crystal; symmetry; theory; DMC correction to the cohesive energy [eV per atom]
γ-calcium sulfate; P6_222, hexagonal; diffusion Monte Carlo on cohesion (with LDA's fixed nodes, against r²SCAN); -0.09
Al2CS; I-42d, tetragonal; diffusion Monte Carlo on cohesion (with LDA's fixed nodes, against r²SCAN+rVV10); -0.10
Al2Mg2S5; P-3m1, trigonal; diffusion Monte Carlo on cohesion (with LDA's fixed nodes, against r²SCAN+rVV10); -0.13
phosphoric acid; R3, rhombohedral; diffusion Monte Carlo on cohesion (with LDA's fixed nodes, against r²SCAN+rVV10); -0.06
distorted antiperovskite AsCa3N; -; diffusion Monte Carlo on cohesion (with LDA's fixed nodes, against r²SCAN); -0.24
AsMg2N3; Cmc2_1, orthorhombic; diffusion Monte Carlo on cohesion (with LDA's fixed nodes, against r²SCAN); 0.02
Li2TeS3; P21/c; diffusion Monte Carlo on cohesion (with LDA's fixed nodes, against r²SCAN+rVV10); -0.15
potassium pentafluorotellurate; Pbcm, orthorhombic; diffusion Monte Carlo on cohesion (with LDA's fixed nodes, against r²SCAN); -0.12